amorphous Ga-Zn oxide (Ga:Zn = 1:5), Zn atom (with a share of the trapped electrons; neighbours O at 1.93 and 1.98 Å; nearest metal Zn at 2.53 Å; 1.45 Å from the defect) at an O vacancy (charge 0; the missing O was bonded to 4 Zn; nearest metals Zn at 1.5 Å, Zn at 1.7 Å, Zn at 2.0 Å, Zn at 2.1 Å and Zn at 2.8 Å) by HSE06 ΔSCF on r2SCAN geometries (remark: not checked against measurements; a learned potential made the glass) => core-level Zn 2p binding-energy shift (relative to its element's mean in the defect-free film) 0.63 eV
gas-phase ion-pair formation e⁻ + GaH3(PMe3) → GaH2(PMe3)⁺ + H⁻ + e⁻ by CCSD(T)//ωB97X-D3(BJ) (remark: not checked against measurements) => thermochemical threshold energy at 0 K 8.01 eV
gas-phase reaction Hf(CF3)Cl3 → Hf(CF3)Cl2 + Cl by a collision-limit estimate on PBE0-D3(BJ) (remark: not checked against measurements; a species has a lower, rearranged form) => log10 of an upper bound on the high-pressure rate constant in s⁻¹ (200 °C) -38.8, log10 of an upper bound on the high-pressure rate constant in s⁻¹ (300 °C) -28.9, log10 of an upper bound on the high-pressure rate constant in s⁻¹ (400 °C) -21.9
a single Mo adatom on Al(110) by RPBE (remark: the same calculation in r2SCAN+rVV10 missed its lab check on barriers; the adatom is metastable, as it's lower once it enters or rearranges the surface) => hopping diffusion barrier in the easiest direction 0.306 eV, hopping diffusion barrier in the second easiest direction 1.792 eV, barrier for exchange with a surface atom 0.124 eV
wurtzite Ga0.75Sc0.25N with In on 8.33% of the cation sites, stress-free, one quasi-random Ga32Sc12In4N48 cell by HSE06 (remark: not checked against measurements) => electromechanical coupling kt² 6.9 %
an adatom of Al on free-standing monolayer 1T-SnSe2 by r2SCAN+rVV10 (remark: depends on the cell's size; not checked against measurements) => formation energy when neutral (from fcc Al) -0.55 eV
(Be, Hf)-codoped w-AlN with Be on 12.5% and Hf on 12.5% of cation sites, zero stress, one Al36Be6Hf6N48 special quasirandom structure (SQS) by r2SCAN+rVV10 (remark: this method missed its lab check; linear only in small fields) => electromechanical coupling kt² 12.1 %
P substituting for Al at the Σ3 (112)[1-10] symmetric tilt grain boundary in CsCl-type RhAl, most stable site, one solute atom per 0.87 nm² by r2SCAN => shortest P-Rh distance from the solute 2.40 Å, shortest P-Al distance from the solute 2.67 Å, Bader charge of the P solute -0.31 e, Voronoi volume of the P solute 12.9 Å³
HfF4 (100) with one HfF4 unit added, reaction Hf* + 4 F* + 4 Hacac(g) → Hf(acac)4(g) + 4 HF(g) at the added Hf atom (originally bonded to 6 F), surface area of 1.52 nm² per cell by r2SCAN+rVV10 (remark: this method missed its lab check on which materials etch) => overall reaction energy per atom removed 2.07 eV
amorphous TiO2 surface with an OH density of 4.1 nm⁻², reaction Si(nPr)(OMe)3 → Si(nPr)(OMe)2* + OMe* (Si(nPr)(OMe)3 = trimethoxy(propyl)silane), A = 1.46 nm² per cell by HSE06-D3(BJ)//r2SCAN+rVV10 (remark: not checked against measurements; one patch of a glass that a learned potential made) => reaction energy (from the separated reactants to the adsorbed products) -1.63 eV
interstitial chlorine in amorphous indium gallium oxide (In:Ga = 1:5), at a site where it rests at charge -1 as a chloride ion, with Cl bonded to Ga at 2.43 Å, Fermi level at the conduction band minimum, against ½Cl2 by r2SCAN (remark: a learned potential made the glass; not checked against measurements; one site in one model) => formation energy (charge -1) -1.60 eV
near-interfacial H_i defect in an a-Al2O3/a-InGa3Zn2O8 stack, d = 5.7 Å from interface 2 into a-Al2O3, bonding: 1 O (q = +1), 2 Al (q = -1) by HSE06 (remark: one site in one model; a metastable level; its depth differs with its charge; this method missed its lab check; includes rebonding) => mass-weighted displacement ΔQ between the charge states (0/-1) 8.0 amu^½ Å
reaction TiBr4(g) + 13/3 Al(CH3)3(g) + 13/2 H2(g) → Al3Ti(s) + 4/3 AlBr3(g) + 13 CH4(g) by ωB97M(2) with measured sublimation enthalpies and rev-vdW-DF2's formation energy of the solid (remark: the same calculation in ωB97M-V missed its lab check) => reaction enthalpy at 298 K -8.93 eV
TiO2 (anatase, 8 f.u.) with Ga on 1 of the Ti sites and 1 H in interstitial positions, lowest-energy config. found, stress = 0, SG P1, ideal anatase axes, a ≤ b, single domain, const. strain, T = 0 K by PBEsol (remark: the same calculation in r2SCAN+rVV10 missed its lab check) => permittivity between fields of ±1 MV/cm (along b) 56.7, polarization induced by 1 MV/cm (along b, in the stiffer sense) 4.81 μC/cm², energy density stored at 1 MV/cm (along b, in the stiffer sense) 2.36 J/cm³, polarization induced by 1 MV/cm (along b, in the softer sense) 5.06 μC/cm², energy density stored at 1 MV/cm (along b, in the softer sense) 2.53 J/cm³
the gas-phase dissociation SiFBr3 → SiFBr2 + Br by B2GP-PLYP-D3(BJ)//ωB97X-D3(BJ) (remark: not checked against measurements) => bond dissociation energy at 0 K 3.87 eV
dissociation of adsorbed Ni(CH2CHCH2)2 into Ni(CH2CHCH2)(CH2CCH2)* and H* on Si-terminated NiSi2(111) by harmonic transition-state theory on rev-vdW-DF2 (remark: this method missed its lab check on barriers; the barrier may be too low, as DFT didn't follow the whole path) => log10 of the forward rate constant in s⁻¹ (200 °C) -0.3, log10 of the forward rate constant in s⁻¹ (300 °C) 2.2, log10 of the forward rate constant in s⁻¹ (400 °C) 3.9, log10 of the backward rate constant in s⁻¹ (300 °C, per site at unit coverages) 3.7, log10 of the reaction probability per collision from the gas (300 °C) 0.0
phosphorus impurity at the (11-21)[1-100] symmetric tilt boundary in hexagonal close-packed ruthenium, most stable site, solute coverage of 1 atom per 0.84 nm² by r2SCAN => shortest P-Ru distance from the solute 2.41 Å, Bader charge of the P solute -0.28 e, Voronoi volume of the P solute 13.1 Å³
Langmuir–Hinshelwood step cyclo[CH(O)CHCHCHCHCH](a) + O(a) → cyclo[CCHCH(O)CHCHCH](a) + OH(a) over Mo(321) by harmonic transition-state theory on optB88-vdW//rev-vdW-DF2 (remark: the same calculation in rev-vdW-DF2 missed its lab check on barriers) => log10 of the forward rate constant in s⁻¹ (200 °C, per site at unit coverages) -2.2, log10 of the forward rate constant in s⁻¹ (300 °C, per site at unit coverages) 0.5, log10 of the forward rate constant in s⁻¹ (400 °C, per site at unit coverages) 2.4, log10 of the backward rate constant in s⁻¹ (300 °C, per site at unit coverages) 6.7
gaseous Cu4(C3H9O3P)4(O2CCF3)4 in the saturated vapor over solid Cu4(C3H9O3P)4(O2CCF3)4 (C3H9O3P has SMILES COP(OC)OC), molecular crystal, space group P-1, 2 formula units per primitive cell, an ordered model of a disordered crystal by rev-vdW-DF2 (remark: this method missed its lab check on differences between like compounds; melting and decomposition are ignored; this method overstates metal-organics' vapor pressures, on average over tenfold; a very soft mode may overstate the entropy and pressure; this functional's sublimation energies depend on the pseudopotentials) => mole fraction (at the temperature where the vapor pressure is 1 Torr) 0.00010
Si dangling-bond defect (nearest neighbors: two O, one Si) near the Si0.75Ge0.25(110)/SiO2 interface with the Si0.75Ge0.25 epitaxially strained to Si, 1.4 Å into the amorphous SiO2 from interface 1, total charge +1, reaction: Si-H + H in a bond of the channel → bare Si + H2 by HSE06 (remark: one path at one site in one model; this method missed its lab check) => forward barrier 1.43 eV, reverse barrier 1.21 eV, reaction energy (final less initial state) 0.21 eV
monoclinic ZrO2 (P21/c), Si on Zr's site, charge -1, spin 1/2, about C1 symmetry, nucleus: Zr with 7 O at 2.04 to 2.28 Å, 3.46 Å from the atom with the most spin by HSE06 => quadrupole coupling eQVzz/h of ⁹¹Zr -18.3 MHz, field-gradient asymmetry η 0.67, net spin on the atom (in its Voronoi cell) 0.011 electrons, net s spin on the atom (in its PAW sphere) 0.002 electrons, net p spin on the atom (in its PAW sphere) 0.001 electrons, net d spin on the atom (in its PAW sphere) 0.009 electrons
non-crystalline In–Ga–Zn oxide with [In]:[Ga]:[Zn] = 2:1:1, In atom (neighbours O at 2.08, 2.11, 2.11, 2.14 and 2.34 Å; nearest metal In at 3.30 Å; 2.76 Å from the defect) at interstitial H (charge +1; as a hydroxyl; nearest metals Ga at 2.4 Å, In at 2.7 Å, In at 2.8 Å, Ga at 2.9 Å and Zn at 3.0 Å) by LAK on r2SCAN geometries (remark: such values missed their lab check, which had only other elements; a learned potential made the glass) => quadrupole coupling C_Q of ¹¹⁵In 203 MHz, field-gradient asymmetry η 0.11
the gas-phase ion-pair formation e⁻ + Ir(allyl)2 → Ir(allyl)⁺ + allyl⁻ + e⁻ by ωB97M-V//ωB97X-D3(BJ) (remark: not checked against measurements) => thermochemical threshold energy at 0 K 10.05 eV
amorphous-phase InGaZnO4, O atom (bonded to 1 In and 2 Ga; to 1 In, 2 Ga and 1 Zn without the defect; 2.72 Å from the defect) at an O vacancy holding one H (charge -1; as H on metal; the missing O was bonded to 1 In, 1 Ga and 1 Zn; nearest metals Zn at 2.0 Å, In at 2.1 Å, Ga at 2.2 Å, Ga at 2.6 Å and Ga at 2.9 Å) by r2SCAN (remark: such values missed their lab check; a learned potential made the glass; it may ionize in a larger cell; metals trap two of the electrons, and in HSE06 such forms are almost never as stable as charge +1) => quadrupole coupling C_Q of ¹⁷O 4.75 MHz, field-gradient asymmetry η 0.57
adlayer of Me-amd on Al-terminated θ-CuAl2(001), 1.83 nm² cell, Me-amd: N,N'-dimethylacetamidinate by optB88-vdW//rev-vdW-DF2 (remark: not checked against measurements) => mean formation energy per adsorbate (3.8 per nm², against CH4(g), NH3(g) and H2(g)) 2.81 eV
dissociation of adsorbed CH3CCH into CH3CC* and H* on Si-terminated NbSi2(10-12) by rev-vdW-DF2 (remark: not checked against measurements) => reaction energy (each species adsorbed separately) -0.16 eV
the aqueous reaction HF + GeH(OH)(GeH3)2 → H2O + GeHF(GeH3)2, undissociated molecules at 1 mol/L in pure water, no explicit solvent by PBE0-D3(BJ)/SMD//B3LYP-D4 (remark: checked against only a few measurements; the continuum hydrates HF too weakly) => Gibbs energy of reaction at 25 °C -30.3 kJ/mol
clean (100) surface of TiN, RuO4 adsorbed on a full inhibitor layer of pyridine (bound by pyridine → C5H4N* + ½ H2; 4.5 per nm²), A = 1.78 nm² per cell by transition-state theory on optB88-vdW//r2SCAN+rVV10 (remark: not checked against measurements; its electronic state is in doubt; the adsorbed precursor is ionized, so this holds only at about one per cell; with estimated vibrations) => Arrhenius activation energy of molecular desorption (250 °C) 1.52 eV, log10 of the rate constant of molecular desorption in s⁻¹ (150 °C) -2.7, log10 of the rate constant of molecular desorption in s⁻¹ (250 °C) 0.8, log10 of the rate constant of molecular desorption in s⁻¹ (350 °C) 3.1
Ta3N5 (Cmcm), interstitial O, with the pure elements as reservoirs by HSE06 (remark: a lower state may be missing; not checked against measurements) => formation energy with Fermi level in mid gap -0.57 eV, most stable charge with Fermi level in mid gap 0.00 e, formation energy with Fermi level at valence band top (charge 0) -0.57 eV, formation energy with Fermi level at valence band top (charge -2) 2.96 eV
non-polar orthorhombic (Pbcn) HfO2 with Al on 12.5% of the cation sites, Ge on 6.25% of the cation sites and compensating vacancies on 3.12% of the O sites, stress-free, one quasi-random Hf26Al4Ge2O62 cell by PBEsol (remark: not checked against measurements) => shortest edge of the pseudocubic cell 4.856 Å, middle edge of the pseudocubic cell 5.125 Å, longest edge of the pseudocubic cell 5.602 Å
LaSn (Cmcm), DFT-r2SCAN optimised structure, c0 < a0 < b0 by PBEsol => mean Fermi velocity 3.65 ×10⁵ m/s
Si(CH3)2(OCH(CH2N(CH3)2)(CH3)) adsorbed on Cu(111) by r2SCAN+rVV10//rev-vdW-DF2 (remark: the same calculation in rev-vdW-DF2 missed its lab check) => formation energy (against CH4(g), NH3(g), H2O(g), SiH4(g) and H2(g)) 3.18 eV